Calculated properties

With GGA-PBEsol, we obtain for CaCoAuSiGe in Imm2 (3 + 3 superlattice) a density ρ of 7.692 g/cc, a mean NN distance of 2.568 Å, a cell parameter a of 4.080 Å, a cell parameter along the b axis of 4.096 Å, a unit cell dimension c of 30.75 Å and an average bond length from Si to its 5 closest atoms of 2.411 Å.
With r²SCAN, we obtain for hafnium zirconium niobium nitride (HfZrNb4N2) in P4mm (1 + 1 superlattice) a density ρ of 9.119 g/cc, a mean NN distance of 2.323 Å, a cell parameter a of 3.297 Å, a unit cell dimension c of 11.21 Å, an average bond length from Hf to its 5 closest atoms of 2.299 Å and an average bond length from Zr to its 5 closest atoms of 2.310 Å.
Calculations on lithium barium copper oxide (LiBa2CuO4) in P4/mmm with HSE yield a density ρ of 5.608 g/cc, a mean NN distance of 2.128 Å, a cell parameter a of 5.695 Å, a unit cell dimension c of 3.736 Å and an average bond length from Ba to its 8 closest atoms of 2.750 Å.
Calculations on TaNbFe2Ni4 intermetallic in P4/mmm (1 + 1 superlattice) with GGA-PBEsol yield a density ρ of 10.88 g/cc, a mean NN distance of 2.514 Å, a cell parameter a of 5.028 Å, a unit cell dimension c of 3.744 Å, an average bond length from Ta to its 12 closest atoms of 2.559 Å and an average bond length from Nb to its 12 closest atoms of 2.559 Å.
Calculations on K2Al2SeS3 in Cm with HSE yield a density ρ of 2.997 g/cc, a mean NN distance of 2.636 Å, a cell parameter a of 16.01 Å, a cell parameter along the b axis of 3.657 Å, a unit cell dimension c of 6.327 Å and a conventional unit cell angle β of 113.2 °.
Calculations on ordered YSn0.5Ge0.5 in C2/m (4 + 4 superlattice) with r²SCAN yield a density ρ of 6.102 g/cc, a mean NN distance of 2.903 Å, a cell parameter a of 11.10 Å, a cell parameter along the b axis of 4.385 Å, a unit cell dimension c of 16.51 Å and a conventional unit cell angle β of 90.14 °.
With GGA-PBEsol, we obtain for Rb2MnBr2Cl2 in I4/mmm (1 + 1 superlattice) (remark: not the ground state) a density ρ of 3.598 g/cc, a mean NN distance of 2.802 Å, a cell parameter a of 5.013 Å, a unit cell dimension c of 16.77 Å, an avg. NN distance (Br) of 2.648 Å and an avg. NN distance (Cl) of 2.506 Å. When Rb2MnBr2Cl2 (K2NiF4 type, I4/mmm) is measured, a = 5.073, c = 16.924 Å (X-ray powder diffraction).
Calculations on vanadium chromium boride (VCrB2) in Amm2 (3 + 3 superlattice) with r²SCAN yield a density ρ of 6.016 g/cc, a mean NN distance of 1.973 Å, a cell parameter a of 8.771 Å, a cell parameter along the b axis of 2.971 Å, a unit cell dimension c of 7.916 Å and an average bond length from Cr to its 7 closest atoms of 2.208 Å.
Calculations on zirconium iridium tin silicide (Zr2Ir4SnSi) in C2/m (2 + 2 superlattice) with r²SCAN yield a density ρ of 13.41 g/cc, a mean NN distance of 2.602 Å, a cell parameter a of 10.89 Å, a cell parameter along the b axis of 3.467 Å, a unit cell dimension c of 14.40 Å and a conventional unit cell angle β of 90.49 °.
Calculations on CaMnSbH in P4/nmm with GGA-PBEsol (remark: not the ground state) yield a density ρ of 5.449 g/cc, a mean NN distance of 2.425 Å, a cell parameter a of 3.986 Å, a unit cell dimension c of 8.355 Å and an average bond length from Sb to its 4 closest atoms of 2.566 Å.
With r²SCAN, we obtain for MgPt2In intermetallic in P4/mmm a density ρ of 13.30 g/cc, a mean NN distance of 2.816 Å, a cell parameter a of 4.189 Å, a unit cell dimension c of 3.766 Å and an average bond length from Pt to its 8 closest atoms of 2.816 Å.
Calculations on B2 RhAl in Pm-3m with r²SCAN yield a density ρ of 8.170 g/cc, a mean NN distance of 2.579 Å, a cell parameter a of 2.978 Å and an average bond length from Al to its 8 closest atoms of 2.579 Å. In the lab, RhAl (Pm-3m) shows a density of 8.1 g/cm³ (X-ray) and a = 2.981 Å (B2).